DFT results

| crystal | space group | case | theory | HSE06 adsorption energy of CO [eV] |
|---|---|---|---|---|
| tetragonal InZn2CuSe4 | I-42m, tetragonal | (102)-oriented surface | the study of adsorption in HSE06 (starting from r2SCAN's structures) | -0.51 |
| hexagonal Ga3Nb2Hf3 | P63/mcm, hexagonal | (10-12)-oriented surface | the study of adsorption in HSE06 (starting from r2SCAN's structures) | -3.495 |